DFT results

At the LAK level, trigonal Zn3CdO4 (P3m1) (remark: doubtful: it includes the strain energy of another functional's geometry) shows an E_form of -1.64 eV atom⁻¹.